Calculations on a Bi antisite on the Ca site in Ca2BiVO6 [Cmc2_1] with DD-RSH-CAM yield a charge-state transition level (+/0) referenced to the VBM of 2.91 eV, a donor ionization energy (+/0) of 2.56 eV, an acceptor ionization energy (0/-) of 5.33 eV and a charge-state transition level (0/-) under the CBM of 0.15 eV. With r²SCAN, we obtain for Sr on the La site adjacent to N on the O site in rhombohedral LaAlO3 [R-3c] (remark: N_O–Sr_La(+6) may not be converged; N_O–Sr_La(+5) may not be converged) a charge-state transition level (6+/5+) referenced to the VBM of -0.61 eV. Calculations on a Ge self-interstitial in PdGeS3 [C2/m] with DD-RSH-CAM (remark: further charges may be stable) yield a charge-state transition level (2+/+) referenced to the VBM of 1.25 eV, a charge-state transition level (2+/+) under the CBM of 1.49 eV, a charge-state transition level (+/0) referenced to the VBM of 1.29 eV and a donor ionization energy (+/0) of 1.44 eV. Calculations on Cu on In's site in CuAu-ordered CuInS2 [P-4m2] with HSE yield a charge-state transition level (-/2-) referenced to the VBM of 0.82 eV and a charge-state transition level (-/2-) under the CBM of 0.41 eV. With r2SCAN with HSE06 band edges, we obtain for C on the O site in orthorhombic Sc2Mo3O12 (Wyckoff 8d, x = 0.17, y = 0.36, z = 0.2) (remark: further charges may be stable) a charge-state transition level (4+/3+) referenced to the VBM of 1.51 eV, a charge-state transition level (4+/3+) under the CBM of 3.63 eV, a charge-state transition level (3+/2+) referenced to the VBM of 2.12 eV and a charge-state transition level (3+/2+) under the CBM of 3.02 eV. Calculations on Zr on Ga's site in beta-Ga2O3 [C2/m] (site 4i at 0.34 0 0.19) with r2SCAN with HSE06 band edges (remark: further charges may be stable) yield a charge-state transition level (+/0) referenced to the VBM of 4.15 eV. Calculations on Ge on the Al site in AlF3 [Cmcm] (Wyckoff 8d, x = 0.25, y = 0.25, z = 0) with r2SCAN with HSE06 band edges (remark: further charges may be stable) yield a charge-state transition level (+/-) referenced to the VBM of 6.59 eV and a charge-state transition level (+/-) under the CBM of 3.67 eV. Calculations on Ho on the Cu site in KCu2NbSe4 [Ama2] (Wyckoff position 4b at (0.25, 0.39, 0.25)) with DD-RSH-CAM (remark: 4f levels left out) yield a charge-state transition level (2+/+) referenced to the VBM of 1.23 eV, a charge-state transition level (2+/+) under the CBM of 1.50 eV, a charge-state transition level (+/0) referenced to the VBM of 1.76 eV, a donor ionization energy (+/0) of 0.97 eV, an acceptor ionization energy (0/-) of 2.31 eV and a charge-state transition level (0/-) under the CBM of 0.41 eV. Calculations on Al vacancy in GaAl2P3 [Cc] (site 4a at 0.5 0.08 0.5) with r2SCAN with HSE06 band edges (remark: further charges may be stable) yield a charge-state transition level (2-/3-) referenced to the VBM of 1.71 eV and a charge-state transition level (2-/3-) under the CBM of 0.58 eV. With r2SCAN with HSE06 band edges, we obtain for Nb on the Ti site in TiSn2O4 [P4_2/mbc] a charge-state transition level (+/0) referenced to the VBM of 1.50 eV, a donor ionization energy (+/0) of 0.45 eV and a charge-state transition level (0/-) under the CBM of 0.24 eV. With DD-RSH-CAM, we obtain for an interstitial H atom in arsenopyrite-type RuSbS a charge-state transition level (+/0) referenced to the VBM of 0.86 eV, a donor ionization energy (+/0) of 0.45 eV, an acceptor ionization energy (0/-) of 0.99 eV and a charge-state transition level (0/-) under the CBM of 0.32 eV. With r2SCAN with HSE06 band edges, we obtain for Co on the Zn site in SrZn2O3 [Immm] (remark: further charges may be stable) a charge-state transition level (2+/+) referenced to the VBM of 0.65 eV.